r²SCAN+rVV10 run on Se1 Sn1 Te1 in P-3m1, fixed PtSeTe cell finished: density of states within about 0.2 eV of the Fermi energy = 0.360 states/eV per atom
r2SCAN run on Al3 As1 In1 N1 P2 in Pm finished: nearest-neighbor distance averaged over Al atoms = 2.110 Å, nearest-neighbor distance averaged over In atoms = 2.242 Å
HSE06 run on Mo2Al3 in P4/m finished: mean atomic volume = 15.0 Å^3/atom
r2SCAN run on Ba1 Bi2 Mn1 O1 Ti1 in Pmmm (remark: doubtful: two programs disagree under PBEsol) finished: b lattice parameter = 4.460 Å
rVV10 run on Se2 V1 in R3m, P = 3 GPa finished: lowest zone-centre optic mode frequency (negative when imaginary) = 125.0 cm⁻¹
PBEsol+D3 run on Be1 Ge2 Mg1 P4 in I-4 finished: mean atomic volume = 19.3 Å^3/atom
PBEsol run on δ-WC, ε = +2.4% along [0001], all other strain components zero finished: density of states within about 0.2 eV of the Fermi energy = 0.136 states/eV per atom, E_strain = 17.23 meV per atom, axial stress under uniaxial loading (tensile positive) = 21.92 GPa
HSE06 run on Ge1 Ti1 Y1 in P4/nmm finished: density of states within about 0.2 eV of the Fermi energy = 0.726 states/eV per atom
Stillinger-Weber (force field) run on Cd2 Hg1 S2 Se2 Zn1 in Pmm2 finished: K0 = 64 GPa
HSE06 run on Ba1 Ga1 Pd1 in P4/nmm finished: density of states within about 0.2 eV of the Fermi energy = 0.529 states/eV per atom
r²SCAN+D3(BJ) run on AuInTe2 in P1 finished: me* = 0.36 m_e
r2SCAN run on Cu1 H3 Sr1 in Cmc21, P = 10 GPa (remark: without LO-TO splitting) finished: highest optical phonon frequency at Γ = 1687 cm⁻¹
PBEsol run on Cr1 Cu5 in Cmmm (remark: doubtful: it relaxed to a cell whose proportions differ from the given one's by over 8%) finished: density of states within about 0.4 eV of the Fermi energy = 0.483 states/eV per atom, arithmetic mean of the Voigt and Reuss shear moduli = 57.95 GPa, modulus of elasticity (Hill average) = 154.5 GPa, frequency of the highest optical mode at Γ in the computed cell = 270.7 cm⁻¹, largest on-site spin moment = 3.121 Bohr magnetons, Poisson's ratio (Hill) = 0.333
PET-MAD-S 1.6 (machine-learned potential) run on S1 Se3 Sn1 Zn3 in Pmm2 (remark: without LO-TO splitting) finished: highest optical phonon frequency at Γ = 285 cm⁻¹
r²SCAN+D3(BJ)-ATM+SOC run on S2 Sb1 in C2/m finished: computed minimum direct energy gap = 1.605 eV
HSE06 run on AgNa2BiBr6 in R3 finished: computed band gap Eg = 3.28 eV